Ti-Hg compound TiHg (P4/mmm, No. 123), (101) surface plane, t_film = 14.4 Å by PET-OMat-S (machine-learned potential) → γ_surf 1.1 J m-2
strontium magnesium germanide SrMgGe₃ (Cmcm, No. 63), (001) surface plane, t_film = 4.0 Å by r2SCAN → electron work function 3.8 eV
antifluorite Rb2O (Fm-3m), (110) surface, 14.2 Å film by TM (remark: doubtful: it includes the strain energy of another functional's geometry) → γ_surf 0.3 J m-2
Ti-Ta-W-Co compound TiTaW₂Co₁₂ (Amm2, No. 38), Zr_W (site 1 of 2), 1 in every 4 substituted by r2SCAN → D(E) averaged from about 0.4 eV below to about 0.4 eV above EF 0.820 states/eV per atom
cadmium mercury zinc sulfide Cd₂HgZnS₄ (Pm, No. 6), P_S (next to 3 Cd and 1 Zn), P doping level: 25% by r2SCAN → lattice parameter a 6.799 Å, cell length b 3.894 Å, c lattice constant 7.206 Å, average distance from the dopant site to its 4 nearest neighbors 2.494 Å, relative change in volume per atom -0.459 %
SnGeO₄ (001) (C2/m, No. 12), t_film = 14.8 Å by HSE12 (remark: doubtful: it includes the strain energy of another functional's geometry) → γ_surf 0.6 J m-2
AlB2-type YSi₂, Pt_Si, 1 in every 16 substituted by optB88-vdW (remark: doubtful: it includes the strain energy of another functional's geometry) → substitution energy E_sub -3.4 eV
Mg-Zn-In compound MgZnIn (P6̄m2, No. 187), (112̄0) surface plane, t_film = 13.9 Å by mTASK (remark: doubtful) → electron work function 3.7 eV
Au-Ag compound Au₅Ag₄ (I4/mmm, No. 139), Ga_Au (next to 4 Ag and 8 Au), 1 in every 15 substituted by PET-OMat-S (machine-learned potential) → substitution energy E_sub -0.2 eV
yttrium nickel phosphide YNi₄P₂ (P4₂/mnm, No. 136), (001) surface plane, t_film = 8.9 Å by PBEsol → D(E) averaged from about 0.2 eV below to about 0.2 eV above EF 0.781 states/eV per atom
Mg-Au-In compound Mg₃Au₂In (P4/mmm, No. 123), (101) surface plane, t_film = 9.5 Å by PBEsol → electron work function 3.9 eV
Fe-Co compound FeCo₅ (Cmmm, No. 65), (010) surface plane, t_film = 10.5 Å by PBEsol → net magnetic moment μ 1.8 μB per atom
NbTa₂Sr₄LiO₁₂ (I4/mmm, No. 139) by PBEsol → average electron effective mass 0.78 mₑ
Pt5Se9Te (Cm), sheet, 2 layers by HSE06+D3(BJ) (remark: doubtful) → electron affinity χ 4.6 eV
Hf-Zr-Pd-In compound HfZrPd₁₂In₂ (I4/mmm, No. 139) by AM05 (remark: doubtful: it includes the strain energy of another functional's geometry) → energy of mixing ΔE_mix (reference states: HfPd₆In and ZrPd₆In, both in space group P4/mmm) -0.063 meV atom⁻¹
Ag-Al-Ga compound Ag₄AlGa (Pm, No. 6) by MS0 (remark: doubtful: the cell isn't fully relaxed) → D(E) averaged from about 0.4 eV below to about 0.4 eV above EF 0.270 states/eV per atom, energy of mixing ΔE_mix (reference states: Ag₂Al and Ag₂Ga, both in space group Cmmm) 2.795 meV atom⁻¹